Simulation summary

- intermetallic NbAl6 (#148): DFT-r2SCAN calculated band gap 0.00 eV
- Hg2NbSbO6 (C2): DFT-HSE06 calculated band gap 3.14 eV
- TiIrSbO6 (#102): DFT-r2SCAN calculated band gap 0.98 eV
- NaLi2BaYCd2Sb4 (#11): DFT-r2SCAN calculated band gap 0.55 eV